First-principles data

1. Ti-Nb-Al compound Ti₄Nb₄Al [Fmmm, orthorhombic]: DFT-r2SCAN states at the Fermi level per eV per atom of its element (Ti 3d) 0.99, states at the Fermi level per eV per atom of its element (Nb 4d) 0.88, states at the Fermi level per eV per atom of its element (Al 3p) 0.32
2. ZrIr5P [P4/mmm]: DFT-r2SCAN states at the Fermi level per eV per atom of its element (Zr 4d) 0.14, states at the Fermi level per eV per atom of its element (Ir 5d) 0.47, states at the Fermi level per eV per atom of its element (P 3p) 0.094